Computed values

clean (001) face of HfO$_2$ in the monoclinic phase, F atom (in C4F4; bonded to C, and to Hf of the surface) of reacted hexafluorobutadiene (split into C4F4 (on Hf and O) and 2 × F (on Hf)), coverage 0.95 per nm²; r²SCAN ΔSCF on r²SCAN+rVV10 geometries (remark: not checked against measurements; the surface is metastable, as it has a lower form; other products may be lower); gas-phase-referenced F 1s CLS (C$_4$F$_6$, F bonded to C, F–C 1.31 Å): -3.19 eV; initial-state part of the F 1s shift (relative to F bonded to C in gaseous C4F6, F-C 1.31 Å): -0.91 eV; final-state (screening) part of the F 1s shift (relative to F bonded to C in gaseous C4F6, F-C 1.31 Å): -2.28 eV
clean ($\bar{1}$11) face of ZrO$_2$ in the monoclinic phase, F atom (bonded to C, and to Zr of the surface; one of 2 alike) of intact adsorbed octafluorocyclobutane, coverage 0.75 per nm²; r²SCAN ΔSCF on r²SCAN+rVV10 geometries (remark: not checked against measurements); F 1s binding energy minus that of F bonded to C in gaseous C$_4$F$_8$: -0.59 eV; initial-state contribution to the F 1s core-level shift relative to F bonded to C in gas-phase C$_4$F$_8$: 0.86 eV; final-state component ΔE$_{final}$ of the F 1s shift from F bonded to C in C$_4$F$_8$ gas: -1.45 eV
Cl-capped Si(111) with Cl bonded 1:1 to the top-layer Si atoms, F atom (bonded to Si of the surface; F-surface Si 1.60 Å) of reacted F2 (split into 2 × F (on Si)), coverage 0.87 per nm²; r²SCAN ΔSCF on r²SCAN+rVV10 geometries (remark: not checked against measurements; other products may be lower); F 1s BE shift (reference: F attached to F in F$_2$ vapor): -6.30 eV; initial-state contribution to the F 1s core-level shift relative to F bonded to F in gas-phase F$_2$: -3.09 eV; F 1s final-state shift with respect to F bound to F in gas-phase F$_2$: -3.21 eV